Computed values

CH2OH on Ir(211) with 9.1 preadsorbed CO per nm², slab cell with a surface area of 1.09 nm² by rev-vdW-DF2 (remark: the layer rearranges into a higher form than its reference, and a lower one may exist) -> shortest adsorbate-to-substrate C–Ir bond distance 2.08 Å, shortest adsorbate-to-substrate O–Ir bond distance 2.18 Å, C-H bond length of the adsorbed species 1.10 Å, C-O bond length of the adsorbed species 1.47 Å, O-H bond length of the adsorbed species 0.98 Å